Calculated properties

- hexagonal rhenium diboride (P63/mmc): DFT (r2SCAN) (remark: not checked against measurements) squared Drude plasma energy (along a) 21.0 eV², squared Drude plasma energy (along c) 72.9 eV²
- reaction 2 RuCp2(g) + 3 SiHCl3(g) + 13 H2(g) → Ru2Si3(s) + 10 C2H4(g) + 9 HCl(g): optB88-vdW//rev-vdW-DF2 (remark: this method missed its lab check, putting depositions too far uphill) electronic reaction energy 3.57 eV, reaction free energy with each gas at 1 bar (200 °C) 2.43 eV, reaction free energy with each gas at 1 bar (300 °C) 1.91 eV, reaction free energy with each gas at 1 bar (400 °C) 1.43 eV
- zincblende silicon carbide, interstitial H atom, 3C polytype, charge +1, Cs symmetry, local vibrational mode: the 2nd highest of 2, a bend or wag of H across its bond to C: DFT (r2SCAN) harmonic wavenumber 1043 cm-1, harmonic wavenumber (³⁰Si in place of ²⁸Si at a Si 1.78 Å from the defect's H) 1040 cm-1
- adsorbed Pd cluster of size n = 5 on Cu(100), lowest in energy among the flat-lying isomers: r2SCAN+rVV10 shortest Pd-Pd distance within the cluster 2.65 Å, shortest distance to a surface Cu atom 2.46 Å, net Bader charge on the cluster -1.08 e, net Hirshfeld spin moment on the cluster 0.0 μB, adhesion energy against the free cluster frozen in this shape (positive if bound) 13.95 eV
- atomic H adlayer on Si-terminated hexagonal MoSi2(10-11), lateral cell area: 1.07 nm²: optB88-vdW//rev-vdW-DF2 (remark: not checked against measurements) mean formation energy per adsorbate (0.9 per nm², against H2(g)) -0.43 eV, mean formation energy per adsorbate (3.7 per nm², against H2(g)) -0.38 eV, mean formation energy per adsorbate (5.6 per nm², against H2(g)) -0.34 eV, mean formation energy per adsorbate (11.2 per nm², against H2(g)) -0.26 eV, mean formation energy per adsorbate (13.1 per nm², against H2(g)) -0.23 eV, mean formation energy per adsorbate (15.0 per nm², against H2(g)) -0.22 eV
- aluminum nitride (P63mc), ordered alloy with Mn substituting for 1 of 8 Al atoms, B4 parent lattice, cell formula Al7MnN8, cell symmetry P3m1, total charge 0, tensile axis [0001], uniaxial stress conditions: DFT (r2SCAN) volume change (at 15% tensile strain) 10.3 %, volume change (at 16.2% tensile strain) 11.5 %, volume change (at 16.7% tensile strain) 12.0 %, volume change (at 17.5% tensile strain) 12.9 %
- hydroxylated (101) face of α-cristobalite (SiO2) bearing 4.9 Q³ silanols per nm², etch step (*NH)SiF3 + HF(g) + H2O(g) → *NH2 + H2O(g) + SiF4(g) (HF breaking the last Si-N back bond, with H2O as the proton's relay), 1.63 nm² slab model: transition-state theory on rev-vdW-DF2//r2SCAN+rVV10 (remark: r2SCAN+rVV10 missed its lab check on barriers; a lower path may exist) log10 of the rate constant of crossing the barrier in s⁻¹ (from the adsorbed state, 25 °C) -1.4, log10 of the rate constant of crossing the barrier in s⁻¹ (from the adsorbed state, 250 °C) 3.8, log10 of the rate constant of crossing the barrier in s⁻¹ (from the adsorbed state, 600 °C) 6.5
- amorphous InGaZnO4 generated with a cooling rate of 3 K/ps, O atom (bonded to 2 In and 1 Ga at 1.82 to 2.20 Å), melt-quench model no. 7, without defects: HSE06 on r2SCAN geometries (remark: such values missed their lab check; a learned potential made the glass) quadrupole coupling C_Q of ¹⁷O 5.59 MHz
- calcium-doped wurtzite ZnO (8.33% of cation sites), (0001) film, biaxial strain ε = 0%, one Zn44Ca4O48 quasirandom cell, no domain walls: r2SCAN+rVV10 (remark: not checked against measurements) piezoelectric constant e33 1.50 C/m², piezoelectric constant e31 -0.66 C/m², piezoelectric constant e15 -0.50 C/m², piezoelectric constant e31,f of a clamped film -1.60 C/m²
- free-standing (111) slab of monoclinic (P21/c) ZrO2 with 5 cation layers, peroxide-type oxygen adsorption on both sides, 4 O per side per 49 Å² cell: r2SCAN+rVV10 (remark: not checked against measurements) change from the bulk in the spacing between cation layers 1 and 2 (counted from the surface, mean of both faces) 0.9 %, change from the bulk in the spacing between cation layers 2 and 3 (counted from the surface, mean of both faces) 0.6 %
- perovskite modification of SrTiO3, monodomain I4/mcm crystal, stress-free lattice, a ≤ b ≤ c in the pseudocubic frame, fixed-strain values at 0 K: DFT (LDA) (remark: the same calculation in r2SCAN+rVV10 missed its lab check; functionals disagree on whether it's polar; the soft mode is very sensitive to the pseudopotentials; omits the quantum motion that keeps real SrTiO3 non-polar) permittivity between fields of ±1 MV/cm (along c) 195, polarization induced by 1 MV/cm (along c) 17.18 μC/cm², energy density stored at 1 MV/cm (along c) 5.92 J/cm³
- amorphous Al2O3 with 7.2×10¹⁴ OH/cm², HfCl4 adsorbed on a full inhibitor layer of ethanol (bound by EtOH + OH* → C2H5O* + H2O; 5.4 per nm²), less one molecule per cell,, slab cell with a surface area of 1.11 nm²: optB88-vdW//r2SCAN+rVV10 (remark: not checked against measurements; one patch of a glass that a learned potential made; the slab has a lower form) molecular adsorption energy (negative if bound) -1.55 eV
- aqueous half-reaction [RuOF4(OH)]⁻ + 2 H⁺ + 2 e⁻ ⇌ [RuF4(OH)(H2O)]⁻: ωB97M-V/C-PCM//B3LYP-D4 with no outer waters (remark: the same calculation in ωB97M-V/SMD missed its lab check) standard reduction potential vs SHE 1.73 V
- a free-standing (010) film of 6 cation layers cut from polar orthorhombic (Pca21) Hf0.5Zr0.5O2, polar axis c, Hf and Zr in alternate planes, with 2 HF taken up on each face per 27 Å² cell: PBEsol on r2SCAN+rVV10 geometries (remark: not checked against measurements) surface energy (mean of both faces, relative to the crystal and free HF at 0 K) -0.86 J/m², energy relative to the bulk monoclinic (P21/c) phase and free HF at 0 K -182.1 meV per cation, energy of the crystal that it was cut from relative to the bulk monoclinic (P21/c) phase 55.2 meV per cation, energy change from the bare film (per HF taken up, negative if favorable) -2.208 eV
- fluorinated β-Ga2O3(010) with 11.6×10¹⁴ F/cm², ligand transfer F* + BCl3 → Cl* + BFCl2, which hands Cl to a top Ga atom (originally bonded to 3 F and 2 O; already with 1 Cl in place of as many F), A = 1.37 nm² per surface cell: r2SCAN+rVV10 (remark: not checked against measurements; the ligand ends on another atom; the surface is metastable, as it has a lower form) reaction energy (from the separated reactants to the separated products) -0.93 eV
- dissociative electron attachment to gas-phase V(OH)3 producing V(OH)2⁻ and OH: CCSD(T)//ωB97X-D3(BJ) (remark: not checked against measurements; a ground state's spin is unsure) thermochemical threshold energy at 0 K 3.76 eV